With r2SCAN+rVV10, we obtain for Br6 K1 Mg1 Y1 [P-31c, trigonal] a shear elastic modulus of 7.6 GPa, a Young modulus of 20.0 GPa, a Poisson's ratio of 0.31, a mass density of 3.51 g/cm3, an incompressibility K of 15.7 GPa and a universal anisotropy factor AU of 2.0.
With r²SCAN, we obtain for C1 Sb2 Sc4 [I4/mmm, tetragonal] a PDOS(EF) of scandium 3d orbitals per eV per atom of Sc of 1.08, a PDOS(EF) of carbon 2p orbitals per eV per atom of C of 0.077, a PDOS(EF) of antimony 5s orbitals per eV per atom of Sb of 0.006 and a PDOS(EF) of antimony 5p orbitals per eV per atom of Sb of 0.068.